According to r2SCAN fit to orders, MnAs8Te in Cmc21 (transition: Néel) has a T_N^MF (total-energy mapping) of 1097 K, a θCW (fit to energies of magnetic configurations) of -2129 K, a magnon bandwidth from energy mapping of 143 meV and a magnon speed from a fit to the energies of magnetic configurations of 47.9 km s⁻¹.
According to r2SCAN+U+rVV10 fit to orders, mean field, manganese(II) bromide in No. 224 has a T_N^MF (total-energy mapping) of 136 K.
According to r2SCAN+U fit to orders, mean field, TlMo₂F₇ in No. 225 (transition: Néel) has a T_N^MF (total-energy mapping) of 340 K.
At the r2SCAN+U+rVV10 fit to orders level, Co2CrBr6 in Pnnm (transition: Néel) shows a T_N^MF (total-energy mapping) of 149 K, a θCW (fit to energies of magnetic configurations) of -165 K, a magnon bandwidth from energy mapping of 26 meV and a magnon speed from a fit to the energies of magnetic configurations of 11.7 km s⁻¹.
At the r2SCAN+U fit to orders level, Sr2FeSbO6 in P21/c (transition: Néel) shows a T_N^MF (total-energy mapping) of 780 K, a θCW (fit to energies of magnetic configurations) of -880 K, a magnon bandwidth from energy mapping of 82 meV and a magnon speed from a fit to the energies of magnetic configurations of 32.7 km s⁻¹.
At the r2SCAN+U fit to orders, mean field level, manganese(II) oxide in No. 194 (transition: Néel) shows a T_N^MF (total-energy mapping) of 242 K.
At the r2SCAN+U fit to orders, mean field level, barium monoferrite in No. 40 (transition: Néel) shows a T_N^MF (total-energy mapping) of 1312 K.
According to r2SCAN fit to orders, mean field, Mn₂ZnP₂ in No. 137 (transition: Néel) has a T_N^MF (total-energy mapping) of 1452 K.
At the r2SCAN fit to orders level, Ba₂Mn₃As₄ in No. 38 (transition: Néel) shows a T_N^MF (total-energy mapping) of 1336 K, a θCW (fit to energies of magnetic configurations) of -2276 K and a magnon speed from a fit to the energies of magnetic configurations of 44.3 km s⁻¹.
According to r2SCAN+U fit to orders, Fe₂VO₅ in No. 15 (transition: Néel) has a T_N^MF (total-energy mapping) of 423 K, a θCW (fit to energies of magnetic configurations) of -178 K, a magnon bandwidth from energy mapping of 61 meV and a magnon speed from a fit to the energies of magnetic configurations of 14.9 km s⁻¹.
At the r2SCAN+U fit to orders level, FeCrO(PO₄) in No. 15 (transition: Néel) shows a T_N^MF (total-energy mapping) of 148 K, a θCW (fit to energies of magnetic configurations) of 11 K, a magnon bandwidth from energy mapping of 32 meV and a magnon speed from a fit to the energies of magnetic configurations of 4.0 km s⁻¹.
At the r2SCAN+U fit to orders level, Li₂Fe₃RuO₈ in No. 9 (transition: Néel) shows a T_N^MF (total-energy mapping) of 376 K and a θCW (fit to energies of magnetic configurations) of -595 K.
According to r2SCAN+U fit to orders, Pb2VTcO6 in P4/nbm (transition: Néel) has a T_N^MF (total-energy mapping) of 1338 K and a θCW (fit to energies of magnetic configurations) of -1270 K.
At the r2SCAN+U+rVV10 fit to orders, mean field level, NaMnCl3 in R-3 shows a T_N^MF (total-energy mapping) of 16 K.
According to r2SCAN+U fit to orders, mean field, Ba₂BiFeO₆ in No. 225 (transition: Néel) has a T_N^MF (total-energy mapping) of 296 K.
According to r2SCAN+rVV10 fit to orders, mean field, rutile manganese(II) fluoride has a T_N^MF (total-energy mapping) of 134 K.